Task: estimate the HSE06 on r2SCAN geometries result for slip by 1/6[11-2] on (111) in GaSb [F-43m] (in the glide set, under 2% compressive biaxial strain in the plane) (remark: not checked against measurements; the cell has little or no gap).
Answer: unstable stacking energy, atoms relaxed only perpendicular to the fault plane 1213 mJ/m² and γ-surface energy at the full slip vector, atoms relaxed only perpendicular to the slip plane 41.7 mJ/m²

Q: What does r²SCAN give for the γ-line for a rigid shift of 1/3[2-1-10] on the (0001) plane of scandium (Sc) [P63/mmc, no. 194] (remark: not checked against measurements)?
A: The unstable stacking fault energy γ_usf with in-plane relaxation also allowed is 250 mJ/m² and the normalized displacement at the GSFE curve maximum, with sideways relaxation also allowed is 0.31.

Task: estimate the RPBE on r2SCAN geometries result for the γ-line for a rigid shift of 1/2[110] on the (001) plane of hafnium(III) nitride (HfN) [Fm-3m, no. 225] (remark: not checked against measurements).
Answer: unstable stacking fault energy γ_usf with in-plane relaxation also allowed 2155 mJ/m²

Task: estimate the PBEsol on r2SCAN geometries result for slip by 1/2[1-10] on (111) in ZnSe [F-43m] (in the shuffle set, with 10×10²⁰ free electrons per cm³) (remark: not checked against measurements).
Answer: unstable stacking energy, atoms relaxed only perpendicular to the fault plane 666 mJ/m²

Task: estimate the r²SCAN result for the γ-line for a rigid shift of 1/3[1-100] on the (0001) plane of aluminium nitride (AlN) [P63mc, no. 186] (slip between the narrowly spaced planes (glide set), biaxial in-plane strain of +2%) (remark: not checked against measurements).
Answer: unstable stacking energy, atoms relaxed only perpendicular to the fault plane 2259 mJ/m², position of the unstable stacking fault as a fraction of the slip vector (normal relaxation only) 0.5, maximum restoring stress, relaxation along the plane normal only 38.25 GPa and γ-surface energy at the full slip vector, atoms relaxed only perpendicular to the slip plane 271 mJ/m²

Q: What does LDA on r2SCAN geometries give for the γ-line for a rigid shift of 1/6[11-2] on the (111) plane of cadmium(II) telluride (CdTe) [F-43m, no. 216] (glide-set slip next to an existing ISF, twinning path) (remark: not checked against measurements)?
A: The unstable stacking fault energy γ_usf relative to the perfect crystal, relaxed only along the fault normal is 607 mJ/m² and the generalised planar fault energy at full slip, measured from the fault-free crystal, with relaxation restricted to the normal direction is 16.9 mJ/m².

Task: estimate the r²SCAN result for slip by [100] on (010) in MoSi2 [I4/mmm] (between atomic planes 1.60 Å apart) (remark: not checked against measurements).
Answer: unstable stacking fault energy γ_usf with in-plane relaxation also allowed 2193 mJ/m² and normalized displacement at the GSFE curve maximum, with sideways relaxation also allowed 0.5

Q: What does LDA on r2SCAN geometries give for the γ-line for a rigid shift of 1/3[2-1-10] on the (01-11) plane of molybdenum monocarbide (MoC) [P-6m2, no. 187] (remark: not checked against measurements)?
A: The unstable stacking fault energy γ_usf with in-plane relaxation also allowed is 2508 mJ/m².

Q: What does LDA on r2SCAN geometries give for slip along [010] on the (101) plane of nickel monosilicide (NiSi) [Pnma, no. 62] (interplanar spacing at the slip plane 1.36 Å, lattice parameters b < a < c) (remark: not checked against measurements)?
A: The unstable stacking energy, atoms relaxed only perpendicular to the fault plane is 1654 mJ/m².

Q: What does PBEsol on r2SCAN geometries give for the γ-line for a rigid shift of 1/3[-12-10] on the (10-10) plane of cadmium monosulfide (CdS) [P63mc, no. 186] (glide-plane interlayer distance 2.32 Å, compressed 3% perpendicular to the slip plane, enthalpy at that constant normal stress) (remark: not checked against measurements)?
A: The unstable stacking energy, atoms relaxed only perpendicular to the fault plane is 562 mJ/m².

Task: estimate the PBEsol on r2SCAN geometries result for the γ-line for a rigid shift of 1/2[110] on the (001) plane of platinum dialuminide (PtAl2) [Fm-3m, no. 225] (glide plane in the 1.48 Å interlayer gap) (remark: not checked against measurements).
Answer: unstable stacking energy, atoms relaxed only perpendicular to the fault plane 2034 mJ/m²

Q: What does RPBE on r2SCAN geometries give for the γ-line for a rigid shift of 1/2[1-11] on the (110) plane of RuTi [Pm-3m, no. 221] (remark: not checked against measurements)?
A: The unstable stacking energy, atoms relaxed only perpendicular to the fault plane is 1648 mJ/m² and the γ-surface energy at the full slip vector, atoms relaxed only perpendicular to the slip plane is 1201 mJ/m².

Task: estimate the PBEsol on r2SCAN geometries result for slip by 1/3[1-100] on (0001) in Ge [P63/mmc] (in the glide set) (remark: not checked against measurements).
Answer: unstable stacking energy, atoms relaxed only perpendicular to the fault plane 1471 mJ/m² and γ-surface energy at the full slip vector, atoms relaxed only perpendicular to the slip plane -43.4 mJ/m²

Task: estimate the LDA on r2SCAN geometries result for slip along [010] on the (001) plane of palladium monogermanide (PdGe) [Pnma, no. 62] (interplanar spacing at the slip plane 0.98 Å, lattice parameters b < a < c) (remark: not checked against measurements).
Answer: unstable stacking energy, atoms relaxed only perpendicular to the fault plane 1290 mJ/m²

Q: What does PBEsol on r2SCAN geometries give for the γ-line for a rigid shift of 1/2[1-11] on the (110) plane of IrAl [Pm-3m, no. 221] (remark: not checked against measurements; the energy rises all the way to the end)?
A: The unstable stacking energy, atoms relaxed only perpendicular to the fault plane is 1364 mJ/m².

Task: estimate the LDA on r2SCAN geometries result for slip along [001] on the (010) plane of tricopper germanide (Cu3Ge) [Pmmn, no. 59] (sheared between atomic layers spaced 2.08 Å, unit-cell edges in the order b < c < a) (remark: not checked against measurements).
Answer: unstable stacking energy, atoms relaxed only perpendicular to the fault plane 977 mJ/m²